Computed values

wurtzite Al0.75Sc0.25N with Zn on 8.33% of the cation sites and Ti on 8.33% of the cation sites, stress-free, one quasi-random Al28Sc12Ti4Zn4N48 cell, lowest unconstrained path found for polarization reversal in 48 formula units / PBEsol (remark: not checked against measurements) / transition-state energy for polarization switching, relative to the initial polar state 60.0 meV per formula unit
polar orthorhombic (Pca21) Hf0.5Zr0.5O2 with Sn on 6.25% of the cation sites, (001) film at -2% biaxial strain, one quasi-random Hf15Zr15Sn2O64 cell, lowest unconstrained path found for polarization reversal in 32 formula units / PBEsol (remark: not checked against measurements; the path passes a structure below both polar states) / transition-state energy for polarization switching, relative to the initial polar state 29.0 meV per formula unit
wurtzite AlN doped with 8.33% Fe on the cation sites, stress-free, one quasi-random Al44Fe4N48 cell, lowest unconstrained path found for polarization reversal in 48 formula units / HSE06 on r2SCAN+rVV10 geometries (remark: not checked against measurements) / transition-state energy for polarization switching, relative to the initial polar state 87.6 meV per formula unit
Zn-Ti co-doped wurtzite AlN with 16.7% Zn and 16.7% Ti on the cation sites, (0001) film at +1% biaxial strain, one quasi-random Al32Zn8Ti8N48 cell, uniform polarization reversal through the layered hexagonal structure / PBEsol (remark: not checked against measurements) / transition-state energy for polarization switching, relative to the initial polar state 228.5 meV per formula unit / end-point energy difference of the switching path (final minus initial) at fixed dopant arrangement -2.4 meV per formula unit / ½ΔP on switching, c-axis component 122.7 μC/cm²
Zn-Ti co-doped wurtzite AlN with 8.33% Zn and 8.33% Ti on the cation sites, (0001) film at +2% biaxial strain, one quasi-random Al40Zn4Ti4N48 cell, uniform polarization reversal through the layered hexagonal structure / r2SCAN+rVV10 (remark: not checked against measurements) / transition-state energy for polarization switching, relative to the initial polar state 221.4 meV per formula unit / end-point energy difference of the switching path (final minus initial) at fixed dopant arrangement 3.1 meV per formula unit / ½ΔP on switching, c-axis component 120.4 μC/cm²
In-Y co-doped wurtzite AlN with 8.33% In and 8.33% Y on the cation sites, stress-free, one quasi-random Al40In4Y4N48 cell, uniform polarization reversal through the layered hexagonal structure / PBEsol (remark: not checked against measurements) / transition-state energy for polarization switching, relative to the initial polar state 224.2 meV per formula unit / end-point energy difference of the switching path (final minus initial) at fixed dopant arrangement 4.6 meV per formula unit / ½ΔP on switching, c-axis component 124.7 μC/cm²
wurtzite-structure ZnO with 4.17% cation-site occupancy by germanium and 4.17% charge-compensating metal-site vacancies, stress-free, one quasi-random Zn44Ge2O48 cell, lowest unconstrained path found for polarization reversal in 48 formula units / r²SCAN (remark: not checked against measurements) / transition-state energy for polarization switching, relative to the initial polar state 37.1 meV per formula unit
wurtzite ZnS doped with 33.3% Cd on the cation sites, stress-free, one quasi-random Zn32Cd16S48 cell, lowest unconstrained path found for polarization reversal in 48 formula units / LDA (remark: not checked against measurements) / transition-state energy for polarization switching, relative to the initial polar state 83.1 meV per formula unit
HfO$_2$:Tm (Pca2₁, 12.5% cation-site substitution, 3.12% of O sites vacant for charge balance), stress-free, one quasi-random Hf28Tm4O62 cell, lowest unconstrained path found for polarization reversal in 32 formula units / LDA (remark: not checked against measurements) / transition-state energy for polarization switching, relative to the initial polar state 30.0 meV per formula unit
wz-AlN with O impurities on 6.25% of anion lattice sites, compensated by vacancies on 2.08% of cation lattice sites, (0001) film at 0% biaxial strain, Al47N45O3 cell, lowest unconstrained path found for polarization reversal in 48 formula units / PBEsol (remark: not checked against measurements) / transition-state energy for polarization switching, relative to the initial polar state 81.7 meV per formula unit
polar orthorhombic (Pca21) ZrO2 with uncompensated vacancies on 1.56% of the O sites, (111) film at 0% biaxial strain, Zr32O63 cell, uniform polarization reversal with oxygen crossing the cation planes, through Pbcm / PBEsol (remark: not checked against measurements) / transition-state energy for polarization switching, relative to the initial polar state 129.1 meV per formula unit / end-point energy difference of the switching path (final minus initial) at fixed dopant arrangement 0.1 meV per formula unit / ½ΔP on switching, c-axis component 65.2 μC/cm²
wurtzite AlN with Sr on 4.17% of the cation sites and Zr on 4.17% of the cation sites, stress-free, one quasi-random Al44Sr2Zr2N48 cell, lowest unconstrained path found for polarization reversal in 48 formula units / r²SCAN (remark: not checked against measurements) / transition-state energy for polarization switching, relative to the initial polar state 74.0 meV per formula unit
Ge-doped polar orthorhombic Hf$_{0.25}$Zr$_{0.75}$O$_2$ (Pca2₁) with Ge on 3.12% of cation sites, stress-free, one quasi-random Zr24Hf7GeO64 cell, uniform polarization reversal with the polar and spacer layers swapping roles / HSE06 on r2SCAN+rVV10 geometries (remark: not checked against measurements; may be too low, as this method's own top may lie elsewhere; another path to the same state is lower) / transition-state energy for polarization switching, relative to the initial polar state 32.4 meV per formula unit
wurtzite-structure Al$_{0.75}$Sc$_{0.25}$N with 6.25% cation-site occupancy by hafnium and 2.08% charge-compensating metal-site vacancies, (0001) film at -3% biaxial strain, one quasi-random Al32Sc12Hf3N48 cell, lowest unconstrained path found for polarization reversal in 48 formula units / r²SCAN (remark: not checked against measurements) / transition-state energy for polarization switching, relative to the initial polar state 73.7 meV per formula unit
HfO$_2$:Y (Pca2₁, 6.25% cation-site substitution, 1.56% of O sites vacant for charge balance), (111) film at -3% biaxial strain, one quasi-random Hf30Y2O63 cell, uniform polarization reversal through the tetragonal structure / HSE06 on r2SCAN+rVV10 geometries (remark: not checked against measurements) / transition-state energy for polarization switching, relative to the initial polar state 29.2 meV per formula unit
Be-Hf co-doped wurtzite GaN with 4.17% Be and 4.17% Hf on the cation sites, stress-free, one quasi-random Ga44Be2Hf2N48 cell, uniform polarization reversal through the layered hexagonal structure / r2SCAN+rVV10 (remark: not checked against measurements) / transition-state energy for polarization switching, relative to the initial polar state 431.5 meV per formula unit / end-point energy difference of the switching path (final minus initial) at fixed dopant arrangement -1.2 meV per formula unit / ½ΔP on switching, c-axis component 133.1 μC/cm²
polar orthorhombic (Pca21) HfO$_2$ with La on 6.25% of the cation sites and Ta on 6.25% of the cation sites, (001) film at -2% biaxial strain, one quasi-random Hf28La2Ta2O64 cell, uniform polarization reversal with the polar and spacer layers swapping roles / r²SCAN (remark: not checked against measurements) / transition-state energy for polarization switching, relative to the initial polar state 65.3 meV per formula unit / end-point energy difference of the switching path (final minus initial) at fixed dopant arrangement -3.6 meV per formula unit / ½ΔP on switching, c-axis component 56.3 μC/cm²
polar orthorhombic (Pca21) ZrO2 with La on 6.25% of the cation sites and Ta on 6.25% of the cation sites, (001) film at 0% biaxial strain, one quasi-random Zr28La2Ta2O64 cell, uniform polarization reversal with oxygen crossing the cation planes, through Pbcm / LDA (remark: not checked against measurements) / transition-state energy for polarization switching, relative to the initial polar state 124.9 meV per formula unit / end-point energy difference of the switching path (final minus initial) at fixed dopant arrangement -0.7 meV per formula unit / ½ΔP on switching, c-axis component 67.7 μC/cm²
Zn-Si co-doped wurtzite GaN with 8.33% Zn and 8.33% Si on the cation sites, (0001) film at +2% biaxial strain, one quasi-random Ga40Zn4Si4N48 cell, lowest unconstrained path found for polarization reversal in 48 formula units / PBEsol (remark: not checked against measurements) / transition-state energy for polarization switching, relative to the initial polar state 93.4 meV per formula unit
polar orthorhombic (Pca21) ZrO2 with Se on 6.25% of the anion sites, stress-free, Zr32O60Se4 cell, lowest unconstrained path found for polarization reversal in 32 formula units / r2SCAN+rVV10 (remark: not checked against measurements) / transition-state energy for polarization switching, relative to the initial polar state 27.3 meV per formula unit
Zn-W co-doped wurtzite GaN with 12.5% Zn and 4.17% W on the cation sites, stress-free, one quasi-random Ga40Zn6W2N48 cell, uniform polarization reversal through the layered hexagonal structure / HSE06 on r2SCAN+rVV10 geometries (remark: not checked against measurements) / transition-state energy for polarization switching, relative to the initial polar state 370.6 meV per formula unit
Sr-Ge co-doped wurtzite GaN with 4.17% Sr and 4.17% Ge on the cation sites, stress-free, one quasi-random Ga44Sr2Ge2N48 cell, lowest unconstrained path found for polarization reversal in 48 formula units / PBEsol (remark: not checked against measurements) / transition-state energy for polarization switching, relative to the initial polar state 101.7 meV per formula unit
Li-Hf co-doped wurtzite AlN with 12.5% Li and 25% Hf on the cation sites, stress-free, one quasi-random Al30Hf12Li6N48 cell, lowest unconstrained path found for polarization reversal in 48 formula units / LDA (remark: not checked against measurements) / transition-state energy for polarization switching, relative to the initial polar state 16.4 meV per formula unit
Li-Al co-doped wurtzite ZnO with 4.17% Li and 4.17% Al on the cation sites, stress-free, one quasi-random Zn44Li2Al2O48 cell, uniform polarization reversal through the layered hexagonal structure / r²SCAN (remark: not checked against measurements) / transition-state energy for polarization switching, relative to the initial polar state 107.6 meV per formula unit / end-point energy difference of the switching path (final minus initial) at fixed dopant arrangement -0.9 meV per formula unit / ½ΔP on switching, c-axis component 85.3 μC/cm²
Mg-Si co-doped wurtzite AlN with 8.33% Mg and 8.33% Si on the cation sites, (0001) film at -1% biaxial strain, one quasi-random Al40Mg4Si4N48 cell, uniform polarization reversal through the layered hexagonal structure / r²SCAN (remark: not checked against measurements) / transition-state energy for polarization switching, relative to the initial polar state 503.0 meV per formula unit / end-point energy difference of the switching path (final minus initial) at fixed dopant arrangement 2.1 meV per formula unit / ½ΔP on switching, c-axis component 139.7 μC/cm²
polar orthorhombic (Pca21) HfO2 with Ce on 12.5% of the cation sites, (111) film at 0% biaxial strain, one quasi-random Hf28Ce4O64 cell, lowest unconstrained path found for polarization reversal in 32 formula units / LDA (remark: not checked against measurements) / transition-state energy for polarization switching, relative to the initial polar state 46.0 meV per formula unit
wurtzite AlN alloyed with Ti at 8.33% of the metal sites and C at 8.33% of the non-metal sites, stress-free, one quasi-random Al44Ti4C4N44 cell, uniform polarization reversal through the layered hexagonal structure / r2SCAN+rVV10 (remark: not checked against measurements) / transition-state energy for polarization switching, relative to the initial polar state 173.3 meV per formula unit / end-point energy difference of the switching path (final minus initial) at fixed dopant arrangement 7.8 meV per formula unit / ½ΔP on switching, c-axis component 131.9 μC/cm²
Hf$_{0.5}$Zr$_{0.5}$O$_2$:Tm (Pca2₁, 6.25% cation-site substitution, 1.56% of O sites vacant for charge balance), stress-free, one quasi-random Hf15Zr15Tm2O63 cell, uniform polarization reversal with oxygen crossing the cation planes, through Pbcm / PBEsol (remark: not checked against measurements) / transition-state energy for polarization switching, relative to the initial polar state 150.6 meV per formula unit / end-point energy difference of the switching path (final minus initial) at fixed dopant arrangement 3.1 meV per formula unit / ½ΔP on switching, c-axis component 66.3 μC/cm²
HfO$_2$:Sc (Pca2₁, 12.5% cation-site substitution, 3.12% of O sites vacant for charge balance), (001) film at 0% biaxial strain, one quasi-random Hf28Sc4O62 cell, uniform polarization reversal with the polar and spacer layers swapping roles / r2SCAN+rVV10 (remark: not checked against measurements) / transition-state energy for polarization switching, relative to the initial polar state 60.2 meV per formula unit / end-point energy difference of the switching path (final minus initial) at fixed dopant arrangement 29.1 meV per formula unit / ½ΔP on switching, c-axis component 45.1 μC/cm²
Hf$_{0.5}$Zr$_{0.5}$O$_2$:Zn (Pca2₁, 3.12% cation-site substitution, 1.56% of O sites vacant for charge balance), (001) film at 0% biaxial strain, one quasi-random Zr16Hf15ZnO63 cell, uniform polarization reversal with oxygen crossing the cation planes, through Pbcm / HSE06 on r2SCAN+rVV10 geometries (remark: not checked against measurements) / transition-state energy for polarization switching, relative to the initial polar state 172.0 meV per formula unit
polar orthorhombic (Pca21) HfO$_2$ with Y on 6.25% of the cation sites and W on 3.12% of the cation sites, stress-free, one quasi-random Hf29Y2WO64 cell, uniform polarization reversal through the tetragonal structure / r2SCAN+rVV10 (remark: not checked against measurements) / transition-state energy for polarization switching, relative to the initial polar state 64.3 meV per formula unit / end-point energy difference of the switching path (final minus initial) at fixed dopant arrangement -6.4 meV per formula unit / ½ΔP on switching, c-axis component 53.1 μC/cm²
polar orthorhombic (Pca21) ZrO2 with Ga on 6.25% of the cation sites and compensating vacancies on 1.56% of the O sites, (001) film at -1% biaxial strain, one quasi-random Zr30Ga2O63 cell, lowest unconstrained path found for polarization reversal in 32 formula units / r²SCAN (remark: not checked against measurements) / transition-state energy for polarization switching, relative to the initial polar state 24.1 meV per formula unit